trigonal Ta2LiS4 (P-3m1, trigonal), two-dimensional crystal, 1 layer by LDA (VWN) -> average DOS within approximately ±0.2 eV of the Fermi level 0.367 states/eV per atom
monoclinic TiZrSiGe (P2_1/m, monoclinic), (010)-oriented surface, 7.4 Å film by PBE -> average DOS within approximately ±0.2 eV of the Fermi level 0.634 states/eV per atom
trigonal WSiC2 (P3m1, trigonal) by PBE -> average DOS within approximately ±0.2 eV of the Fermi level 0.266 states/eV per atom, ⟨v_F⟩ 4.639 10⁵ m/s
1T-TiSSe (P3m1), sheet, 1 layer by rev-vdW-DF2 -> average DOS within approximately ±0.2 eV of the Fermi level 0.245 states/eV per atom
monoclinic Al2Ga (C2/m, monoclinic), (100)-oriented surface, 14.0 Å film by r2SCAN+D3(BJ) (remark: doubtful) -> average DOS within approximately ±0.2 eV of the Fermi level 0.353 states/eV per atom
delafossite CoPdO2, (11-20)-oriented surface, 5.6 Å film by LDA -> average DOS within approximately ±0.2 eV of the Fermi level 0.665 states/eV per atom
1T-TiSe2 (P-3m1), sheet, 2 layers by LDA -> average DOS within approximately ±0.2 eV of the Fermi level 0.299 states/eV per atom
Ir, (001)-oriented surface, 13.4 Å film by LDA -> average DOS within approximately ±0.2 eV of the Fermi level 1.073 states/eV per atom
Mn2RuPtP2 (Pmn21), (100) surface, 3.6 Å film by r²SCAN -> average DOS within approximately ±0.2 eV of the Fermi level 0.455 states/eV per atom, spin polarization ratio near the Fermi energy 4.19 %, largest single-site spin moment (m_max) 3.937 μ_B
SrCu2Sb2 (P4/nmm), (100) surface, 9.1 Å film by r²SCAN -> average DOS within approximately ±0.2 eV of the Fermi level 0.420 states/eV per atom
orthorhombic Sn (Cmce, orthorhombic), (001)-oriented surface, 9.7 Å film by PBE (remark: doubtful) -> average DOS within approximately ±0.2 eV of the Fermi level 0.567 states/eV per atom
monoclinic Si2CGe (Cm, monoclinic), (010)-oriented surface, 5.1 Å film by LDA -> average DOS within approximately ±0.2 eV of the Fermi level 0.403 states/eV per atom
hexagonal CuCo (P-6m2, hexagonal), (11-20)-oriented surface, 6.1 Å film by PBE -> average DOS within approximately ±0.2 eV of the Fermi level 1.034 states/eV per atom, largest single-site spin moment (m_max) 1.827 μ_B
cubic AgSe (F-43m, cubic), (110)-oriented surface, 10.3 Å film by PBE -> average DOS within approximately ±0.2 eV of the Fermi level 0.876 states/eV per atom
Co, film with its surfaces parallel to the (0001) planes, about 12 Å thick by PW91 -> average DOS within approximately ±0.2 eV of the Fermi level 0.894 states/eV per atom, spin polarization ratio near the Fermi energy -64.77 %, largest single-site spin moment (m_max) 1.668 μ_B
hexagonal PdBi (P6_3/mmc, hexagonal), (11-20)-oriented surface, 8.5 Å film by PBE (remark: doubtful) -> average DOS within approximately ±0.2 eV of the Fermi level 0.579 states/eV per atom
Bi2Au, film with its surfaces parallel to the (111) planes, about 8 Å thick by PBEsol -> average DOS within approximately ±0.2 eV of the Fermi level 0.477 states/eV per atom
orthorhombic MoW2 (Fmmm, orthorhombic), (001)-oriented surface, 13.5 Å film by PBE -> average DOS within approximately ±0.2 eV of the Fermi level 0.659 states/eV per atom
Pt2Mo-type VNi2 (Immm), (001) surface, 3.8 Å film by LDA -> average DOS within approximately ±0.2 eV of the Fermi level 1.978 states/eV per atom
orthorhombic NbTiGe4 (F222, orthorhombic), (110)-oriented surface, 6.6 Å film by PBE -> average DOS within approximately ±0.2 eV of the Fermi level 0.498 states/eV per atom
orthorhombic Ga2TaScAs2 (F222, orthorhombic), (110)-oriented surface, 4.4 Å film by PBEsol -> average DOS within approximately ±0.2 eV of the Fermi level 0.433 states/eV per atom
tetragonal Ge2Si (I4/mmm, tetragonal), two-dimensional crystal, 2 layers by LDA (remark: doubtful) -> average DOS within approximately ±0.2 eV of the Fermi level 0.363 states/eV per atom
orthorhombic VTa (Cmmm, orthorhombic), (100)-oriented surface, 9.7 Å film by PBEsol -> average DOS within approximately ±0.2 eV of the Fermi level 1.078 states/eV per atom
cubic BiTl2K (Fm-3m, cubic), (110)-oriented surface, 5.8 Å film by PBE (remark: doubtful) -> average DOS within approximately ±0.2 eV of the Fermi level 0.225 states/eV per atom